Calculated properties

formula; system; method; remark; log10 of the unblocked reaction probability per gas-surface encounter at 300 °C (no blocking by the layer)
HCHO(ads) → CH2(ads) + O(ads) on Ru(0001) with 1.3 nm⁻² of preadsorbed 2,4-dimethylpentadienyl; 1.59 nm² cell, dmpd: 2,4-dimethylpentadienyl; harmonic transition-state theory on rev-vdW-DF2; "this method missed its lab check on clean surfaces' barriers; any barrier to entering the layer is left out"; -0.6
the reaction Rh(acac)(CO)2* → Rh(CH3C(O)CHC(CH2)O)(CO)2* + H* on Rh(211) precovered with 7.9 O per nm²; 1.78 nm² cell, acac: acetylacetonate; harmonic transition-state theory on optB88-vdW//rev-vdW-DF2; "the same calculation in rev-vdW-DF2 missed its lab check on clean surfaces' barriers; the layer rearranges into a higher form than its reference, and a lower one may exist; may be too fast, as any rise to the separated fragments isn't counted"; -0.8
the reaction N2H4* → NH2NH* + H* on Mo(110) precovered with 2.9 (CH3)3CN per nm²; 1.75 nm² cell; harmonic transition-state theory on optB88-vdW//rev-vdW-DF2; "the same calculation in rev-vdW-DF2 missed its lab check on clean surfaces' barriers; any barrier to entering the layer is left out"; 0.0
conversion of one adsorbed H2O2 to 2 adsorbed OH species on the iridium (111) surface precovered by PF3 at an areal density of 2.9 per nm²; slab area 1.03 × 10⁻¹⁴ cm² per cell; harmonic transition-state theory on RPBE//rev-vdW-DF2; any barrier to entering the layer is left out; -3.4